DFT results

compound; case; functional; remark; result
Mo (110), bare; "MoCl5 adsorbed on a full inhibitor layer of ethanol (bound by EtOH → C2H5O* + ½ H2; 5.9 per nm²), less one molecule per cell,, A = 1.54 nm² per cell"; transition-state theory on optB88-vdW//r2SCAN+rVV10; "not checked against measurements; the inhibitors move aside, over an unknown barrier; the reference layer relaxed to a lower form; with estimated vibrations"; "Arrhenius activation energy of molecular desorption at 400 °C 4.67 eV; lg(k_des/s⁻¹), molecular desorption, T = 250 °C -26.9; lg(k_des/s⁻¹), molecular desorption, T = 400 °C -16.9; lg(k_des/s⁻¹), molecular desorption, T = 550 °C -10.5"
a-Si3N4 slab terminated by NH2 (4.3 nm⁻²) and NH (4.3 nm⁻²); "bis(ethylcyclopentadienyl)ruthenium adsorbed on a full inhibitor layer of methanesulfonic acid (bound by MeSO3H + NH2* → CH3SO3* + NH3; 3.4 per nm²), less one molecule per cell,, A = 1.16 nm² per cell"; transition-state theory on ωB97M-V//r2SCAN+rVV10; "not checked against measurements; one patch of a glass that a learned potential made; the slab has a lower form; with estimated vibrations"; "Arrhenius activation energy of molecular desorption at 250 °C 0.91 eV; lg(k_des/s⁻¹), molecular desorption, T = 150 °C 7.3; lg(k_des/s⁻¹), molecular desorption, T = 250 °C 9.4; lg(k_des/s⁻¹), molecular desorption, T = 350 °C 10.8"
amorphous Si2N2O substrate exposing 1.7 NH2, 3.4 OH and 3.4 NH sites per square nanometer; tetrakis(ethylmethylamido)hafnium adsorbed, A = 1.18 nm² per cell; transition-state theory on r2SCAN+rVV10; "not checked against measurements; crowded by its periodic images; one patch of a glass that a learned potential made; the slab has a lower form"; "Arrhenius activation energy of molecular desorption at 250 °C 1.25 eV; log10 of the frequency factor for molecular desorption in s⁻¹ at 250 °C 22.4; lg(k_des/s⁻¹), molecular desorption, T = 150 °C 7.5; lg(k_des/s⁻¹), molecular desorption, T = 250 °C 10.4; lg(k_des/s⁻¹), molecular desorption, T = 350 °C 12.3"
amorphous Al2O3 with 7.2 OH per nm²; "MoO2Cl2 adsorbed on a full inhibitor layer of trichloro(propyl)silane (bound by Si(nPr)Cl3 + H* → SiC3H7Cl2* + HCl; 2.7 per nm²), 1.11 nm² cell"; transition-state theory on optB88-vdW//r2SCAN+rVV10; "not checked against measurements; one patch of a glass that a learned potential made; the slab has a lower form; with estimated vibrations"; "Arrhenius activation energy of molecular desorption at 400 °C 0.72 eV; lg(k_des/s⁻¹), molecular desorption, T = 250 °C 9.5; lg(k_des/s⁻¹), molecular desorption, T = 400 °C 11.1; lg(k_des/s⁻¹), molecular desorption, T = 550 °C 12.0"
Ru (0001), bare; "RuO4 adsorbed on a full inhibitor layer of butylphosphonic acid (bound by BuPO3H2 → PC4H10O3* + ½ H2; 5.7 per nm²), less one molecule per cell,, A = 1.57 nm² per cell"; transition-state theory on optB88-vdW//r2SCAN+rVV10; "not checked against measurements; it binds more strongly between the inhibitors; the adsorbed precursor is ionized, so this holds only at about one per cell; the reference layer relaxed to a lower form; with estimated vibrations"; "Arrhenius activation energy of molecular desorption at 250 °C 1.39 eV; lg(k_des/s⁻¹), molecular desorption, T = 150 °C -1.2; lg(k_des/s⁻¹), molecular desorption, T = 250 °C 2.0; lg(k_des/s⁻¹), molecular desorption, T = 350 °C 4.1"
bare W(110); "tricarbonyl(cycloheptatriene)molybdenum adsorbed on a full inhibitor layer of aniline (bound by aniline → C6H6N* + ½ H2; 2.0 per nm²), less one molecule per cell,, 1.48 nm² cell"; transition-state theory on optB88-vdW//r2SCAN+rVV10; "not checked against measurements; the adsorbed molecule has taken so much charge that it has all but reacted; with estimated vibrations"; "Arrhenius activation energy of molecular desorption at 250 °C 5.08 eV; lg(k_des/s⁻¹), molecular desorption, T = 150 °C -38.9; lg(k_des/s⁻¹), molecular desorption, T = 250 °C -27.3; lg(k_des/s⁻¹), molecular desorption, T = 350 °C -19.5"
amorphous HfO2 surface with an OH density of 6.7 nm⁻²; aniline adsorbed, A = 1.19 nm² per cell; transition-state theory on r2SCAN+rVV10; "not checked against measurements; one patch of a glass that a learned potential made"; "Arrhenius activation energy of molecular desorption at 250 °C 1.28 eV; log10 of the frequency factor for molecular desorption in s⁻¹ at 250 °C 18.3; lg(k_des/s⁻¹), molecular desorption, T = 150 °C 3.1; lg(k_des/s⁻¹), molecular desorption, T = 250 °C 6.0; lg(k_des/s⁻¹), molecular desorption, T = 350 °C 8.0; lg(k_des/s⁻¹), molecular desorption, T = 450 °C 9.4"
amorphous TiO2 surface with an OH density of 4.1 nm⁻²; "HfCl4 adsorbed on a full inhibitor layer of trimethoxy(propyl)silane (bound by Si(nPr)(OMe)3 + H* → SiC5H13O2* + CH4O; 2.0 per nm²), less one molecule per cell,, A = 1.46 nm² per cell"; transition-state theory on rev-vdW-DF2//r2SCAN+rVV10; "not checked against measurements; one patch of a glass that a learned potential made; with estimated vibrations"; "Arrhenius activation energy of molecular desorption at 250 °C 1.51 eV; lg(k_des/s⁻¹), molecular desorption, T = 150 °C -0.2; lg(k_des/s⁻¹), molecular desorption, T = 250 °C 3.3; lg(k_des/s⁻¹), molecular desorption, T = 350 °C 5.6"
amorphous SiO2 surface with an OH density of 4.1 nm⁻²; "bis(cyclopentadienyl)ruthenium adsorbed on a full inhibitor layer of (dimethylamino)trimethylsilane (bound by SiMe3(NMe2) + H* → SiC3H9* + C2H7N; 2.8 per nm²), A = 1.45 nm² per cell"; transition-state theory on ωB97M-V//r2SCAN+rVV10; "not checked against measurements; one patch of a glass that a learned potential made; the slab has a lower form; with estimated vibrations"; "Arrhenius activation energy of molecular desorption at 250 °C 0.53 eV; lg(k_des/s⁻¹), molecular desorption, T = 150 °C 9.9; lg(k_des/s⁻¹), molecular desorption, T = 250 °C 11.2; lg(k_des/s⁻¹), molecular desorption, T = 350 °C 12.0"
OH-terminated disordered RuO2 layer on Ru(0001) at 3.8 OH/nm², modelling native ruthenium oxide; aniline adsorbed, A = 1.57 nm² per cell; transition-state theory on r2SCAN+rVV10; "not checked against measurements; one patch of a glass that a learned potential made"; "Arrhenius activation energy of molecular desorption at 250 °C 1.77 eV; log10 of the frequency factor for molecular desorption in s⁻¹ at 250 °C 18.4; lg(k_des/s⁻¹), molecular desorption, T = 150 °C -2.7; lg(k_des/s⁻¹), molecular desorption, T = 250 °C 1.4; lg(k_des/s⁻¹), molecular desorption, T = 350 °C 4.1; lg(k_des/s⁻¹), molecular desorption, T = 450 °C 6.0"
Cu (111), bare; "tetrakis(tert-butoxo)hafnium adsorbed on a full inhibitor layer of 3-hexyne (bound by hexyne → C6H9* + ½ H2; 2.7 per nm²), less one molecule per cell,, A = 1.48 nm² per cell"; transition-state theory on r2SCAN+rVV10; "not checked against measurements; with estimated vibrations"; "Arrhenius activation energy of molecular desorption at 250 °C 0.93 eV; log10 of the frequency factor for molecular desorption in s⁻¹ at 250 °C 20.8; lg(k_des/s⁻¹), molecular desorption, T = 150 °C 9.7; lg(k_des/s⁻¹), molecular desorption, T = 250 °C 11.8"
TiN(111) covered by a complete O layer continuing the N sublattice, with H on one third of the O atoms; butanethiol adsorbed, A = 0.93 nm² per cell; transition-state theory on r2SCAN+rVV10; not checked against measurements; "Arrhenius activation energy of molecular desorption at 250 °C 0.76 eV; log10 of the frequency factor for molecular desorption in s⁻¹ at 250 °C 17.6; lg(k_des/s⁻¹), molecular desorption, T = 150 °C 8.6; lg(k_des/s⁻¹), molecular desorption, T = 250 °C 10.3; lg(k_des/s⁻¹), molecular desorption, T = 350 °C 11.5; lg(k_des/s⁻¹), molecular desorption, T = 450 °C 12.3"
Co (0001), bare; butylphosphonic acid adsorbed, A = 1.47 nm² per cell; transition-state theory on r2SCAN+rVV10; -; "Arrhenius activation energy of molecular desorption at 250 °C 1.71 eV; log10 of the frequency factor for molecular desorption in s⁻¹ at 250 °C 19.2; lg(k_des/s⁻¹), molecular desorption, T = 150 °C -1.2; lg(k_des/s⁻¹), molecular desorption, T = 250 °C 2.7; lg(k_des/s⁻¹), molecular desorption, T = 350 °C 5.3; lg(k_des/s⁻¹), molecular desorption, T = 450 °C 7.2"
hydroxylated monoclinic ZrO2(-111) facet bearing 4.5 bridging OH groups per square nanometer; "tetrakis(dimethylamido)zirconium adsorbed on a full inhibitor layer of (dimethylamino)trimethylsilane (bound by SiMe3(NMe2) + H* → SiC3H9* + C2H7N; 3.0 per nm²), less one molecule per cell,, A = 1.33 nm² per cell"; transition-state theory on ωB97M-V//r2SCAN+rVV10; "not checked against measurements; with estimated vibrations"; "Arrhenius activation energy of molecular desorption at 250 °C 1.39 eV; lg(k_des/s⁻¹), molecular desorption, T = 150 °C 6.6; lg(k_des/s⁻¹), molecular desorption, T = 250 °C 9.8; lg(k_des/s⁻¹), molecular desorption, T = 350 °C 12.0"